Simulation summary

Crystal & System & Functional & Remark & Initial-state O 1s binding energy relative to the average for oxygen in the defect-free film [eV] & Change in the atom's initial-state O 1s binding energy on introducing the defect [eV] \\
\hline
amorphous InGaZnO$_{4}$ & O atom (bonded to 2 Ga and 1 Zn; 3.45 Å from the defect) at an O vacancy (charge 0; the missing O was bonded to 1 In and 3 Zn; nearest metals In at 1.5 Å, Zn at 2.0 Å, Zn at 2.1 Å, Zn at 2.2 Å and Ga at 3.9 Å) & r²SCAN & not checked against measurements; a learned potential made the glass; with the core hole its sign may differ & 0.24 & 0.11 \\